formula & case & functional & remark & result \\
\hline
gas-phase reaction Co(Me-amd)2 → Co(Me-amd) + Me-amd & Me-amd: N,N'-dimethylacetamidinate & rev-vdW-DF2//PBE0-D3(BJ) & not checked against measurements; a ground state's spin is unsure & Δ$_r$H(298 K) 349.1 kJ mol⁻¹ \\
gas-phase reaction Te(OtBu)2 → Te(OH)(OtBu) + Me2C=CH2 & - & CCSD(T)//PBE0-D3(BJ) & not checked against measurements & ΔH$_{rxn}$ at 298 K 70.9 kJ mol⁻¹ \\
gas-phase reaction SiH4 + NH3 → SiH3(NH2) + H2 & - & ωB97M-V//PBE0-D3(BJ) & - & ΔH$_{rxn}$ at 298 K -30.1 kJ mol⁻¹; Gibbs energy change on reaction at 298 K and 1 bar -29 kJ mol⁻¹; Gibbs energy change on reaction at 500 K and 1 bar -30 kJ mol⁻¹; Gibbs energy change on reaction at 700 K and 1 bar -32 kJ mol⁻¹ \\
the gas-phase reaction MoHCp(CO)3 → MoCp(CO)3 + H & - & optB88-vdW//PBE0-D3(BJ) & not checked against measurements & Δ$_r$H(298 K) 279.7 kJ mol⁻¹ \\
gas-phase reaction Ir(Me-amd)3 + H2O → Ir(OH)(Me-amd)2 + HMe-amd & Me-amd: N,N'-dimethylacetamidinato & PBE0-D3(BJ) & not checked against measurements & ΔH$_{rxn}$ at 298 K 116.8 kJ mol⁻¹; ΔS$_{rxn}$ at 298 K and 1 bar 8 J/(mol K) \\
gas-phase reaction SiH2I2 → SiHI + HI & - & PBE0-D3(BJ) & - & ΔH$_{rxn}$ at 298 K 262.7 kJ mol⁻¹; ΔS$_{rxn}$ at 298 K and 1 bar 152 J/(mol K) \\
gas-phase reaction CH3C(CH2)NH2 → CH2CCH2 + NH3 & - & r2SCAN+rVV10//PBE0-D3(BJ) & not checked against measurements & Δ$_r$H(298 K) 136.7 kJ mol⁻¹ \\
gas-phase reaction Ta(CH3)3Cl2 → Ta(CH2)(CH3)Cl2 + CH4 & - & optB88-vdW//PBE0-D3(BJ) & not checked against measurements & Δ$_r$H(298 K) 54.1 kJ mol⁻¹ \\
gas-phase reaction Al(CH3CH(CH2)CH3)2(CH3O) → Al(CH3CH(CH2)CH3)(CH3CHCH2)(CH3O) + CH3 & - & optB88-vdW//PBE0-D3(BJ) & not checked against measurements & Δ$_r$H(298 K) 307.4 kJ mol⁻¹ \\
the gas-phase reaction GeH3(SH) → GeH2 + H2S & - & ωB97M-V//PBE0-D3(BJ) & not checked against measurements & ΔH$_{rxn}$ at 298 K 178.6 kJ mol⁻¹; Gibbs energy change on reaction at 298 K and 1 bar 137 kJ mol⁻¹; Gibbs energy change on reaction at 500 K and 1 bar 109 kJ mol⁻¹; Gibbs energy change on reaction at 700 K and 1 bar 82 kJ mol⁻¹ \\
gas-phase reaction Al(C2H5)2(dmap) → Al(dmap) + CH3CH2CH2CH3 & dmap: 1-dimethylamino-2-propoxide & r2SCAN-D4//PBE0-D3(BJ) & not checked against measurements & Δ$_r$H(298 K) 144.8 kJ mol⁻¹ \\
gas-phase reaction TiCpCl3 → TiCl3 + Cp & - & RPBE//PBE0-D3(BJ) & not checked against measurements & Δ$_r$H(298 K) 261.9 kJ mol⁻¹ \\
gas-phase reaction SnH3(NMe2) → SnH2 + HNMe2 & - & r2SCAN-D4//PBE0-D3(BJ) & not checked against measurements & ΔH$_{rxn}$ at 298 K 73.8 kJ mol⁻¹ \\
gas-phase reaction As(OEt)3 + HF → AsF(OEt)2 + EtOH & - & CCSD(T)//PBE0-D3(BJ) & not checked against measurements & ΔH$_{rxn}$ at 298 K -19.8 kJ mol⁻¹ \\
gas-phase reaction SiI3N(CH3)2 → CH3NCH2 + SiHI3 & - & ωB97M(2)//PBE0-D3(BJ) & not checked against measurements & Δ$_r$H(298 K) 166.6 kJ mol⁻¹ \\
oxidative addition reaction PtCl2(CO) + NH3 → PtH(NH2)Cl2(CO) in the gas phase & - & PBE0-D3(BJ)//ωB97X-D3(BJ) & the same calculation in ωB97M-V missed its lab check on transition metals' reaction enthalpies & Δ$_r$H(298 K) 22.4 kJ mol⁻¹ \\
the gas-phase reaction TaCl4(StBu) → TaCl4(SH) + Me2C=CH2 & - & PBE0-D3(BJ) & not checked against measurements & ΔH$_{rxn}$ at 298 K 80.0 kJ mol⁻¹; ΔS$_{rxn}$ at 298 K and 1 bar 186 J/(mol K) \\
exchange reaction CuI(g) + AlCl3(g) → CuCl(g) + AlCl2I(g) & - & PBE0-D3(BJ)//ωB97X-D3(BJ) & not checked against measurements & Δ$_r$H(298 K) 53.7 kJ mol⁻¹ \\
protonolysis reaction Al(CH$_3$)$_2$Cl(g) + HCOOH(g) → Al(HCOO)(CH$_3$)$_2$(g) + HCl(g) & - & CCSD(T)//ωB97X-D3(BJ) & - & Δ$_r$H(298 K) -42.8 kJ mol⁻¹ \\
the gas-phase addition VOCl3 + NH3 → V(NH2)(OH)Cl3 & - & r2SCAN-D4//ωB97X-D3(BJ) & not checked against measurements & Δ$_r$H(298 K) 78.4 kJ mol⁻¹ \\
the gas-phase ligand exchange HfF4 + Zn(C2H5)2 → Hf(C2H5)F3 + Zn(C2H5)F & - & PBE0-D3(BJ)//ωB97X-D3(BJ) & not checked against measurements & Δ$_r$H(298 K) 96.5 kJ mol⁻¹ \\
gas-phase reaction RuHF4 → RuF3 + HF & - & r2SCAN-D4//PBE0-D3(BJ) & not checked against measurements & ΔH$_{rxn}$ at 298 K 59.3 kJ mol⁻¹ \\
gas-phase reaction Al(C2H5)F2 → Al(CH2)F2 + CH3 & - & RPBE//PBE0-D3(BJ) & not checked against measurements & Δ$_r$H(298 K) 316.6 kJ mol⁻¹ \\
gas-phase addition reaction of CrO$_2$Cl$_2$ with CH$_3$OH giving CrO(CH$_3$O)(OH)Cl$_2$ & - & ωB97M-V//ωB97X-D3(BJ) & not checked against measurements & Δ$_r$H(298 K) 51.7 kJ mol⁻¹; reaction Gibbs free energy (T = 100 °C, p = 1 bar) 112.4 kJ mol⁻¹; reaction Gibbs free energy (T = 200 °C, p = 1 bar) 128.8 kJ mol⁻¹; reaction Gibbs free energy (T = 300 °C, p = 1 bar) 145.0 kJ mol⁻¹; reaction Gibbs free energy (T = 400 °C, p = 1 bar) 161.0 kJ mol⁻¹ \\